At the mBJ level, Ca3TeSe2 (Immm, orthorhombic) shows a theoretical difference between the lowest direct gap and the fundamental band gap in mBJ of 0.44 eV.
According to mBJ, Ba4Pd2HfO8 (Immm, orthorhombic) has a theoretical difference between the lowest direct gap and the fundamental band gap in mBJ of 0.39 eV.